DFT results

| Crystal | Symmetry | Case | Functional | Remark | Substitution energy E$_{sub}$ [eV] |
|---|---|---|---|---|---|
| hexagonal Ti$_{4}$AlC$_{2}$As | P$\bar{6}$m2 | silicon dopant on an aluminum site (Si$_{\mathrm{Al}}$), substitution level 1/4 | DFT (PBEsol) | - | -0.51 |
| tetragonal TaNb$_{2}$Co$_{3}$ | P4/mmm | vanadium dopant on a niobium site, substitution level 1/8 | DFT (PBEsol) | - | 0.03 |
| alpha-quartz BeF2 | P3121 | Al substituting for Be, 1 in 9 | DFT-LDA | doubtful: it includes the strain energy of another functional's geometry | 2.53 |
| trigonal SnSi$_{2}$Ge$_{3}$ | P3m1 | gallium dopant on a silicon site (Ga$_{\mathrm{Si}}$) (site 2 of 2), substitution level 1/8 | vdW-DF2 | doubtful: it includes the strain energy of another functional's geometry | -0.29 |
| trigonal ordered Cd$_{0.5}$Zn$_{0.5}$O | P3m1 | aluminum dopant on a zinc site (Al$_{\mathrm{Zn}}$) (site 2 of 2), substitution level 1/8 | MACE-MPA-0+D3(BJ) (machine-learned potential) | - | -3.35 |
| InGaTe2 | R-3m | Cd substituting for In, 1 in 13 | DFT (PBEsol) | - | -0.01 |
| orthorhombic ordered Ge$_{0.875}$Si$_{0.125}$ | Amm2 | phosphorus dopant on a silicon site (P$_{\mathrm{Si}}$), substitution level 1/4 | PET-MAD-S 1.6 (machine-learned potential) | - | 0.46 |
| R8 Ge | R-3 | In substituting for Ge (site 2 of 2), 1 in 32 | r2SCAN meta-GGA | doubtful: it includes the strain energy of another functional's geometry | 0.43 |